DFT results

When a boron–scandium defect pair (B_Al–Sc_Al) in AlN (charge -1, spin 1/2, about C1 symmetry, nucleus: Al with 4 N at 1.82 to 1.90 Å, 3.25 Å from the atom with the most spin) is calculated with DD-PBE0 on HSE06 geometries, the ²⁷Al quadrupolar coupling constant is -4.54 MHz and the Voronoi spin population of the atom is 0.012 electrons.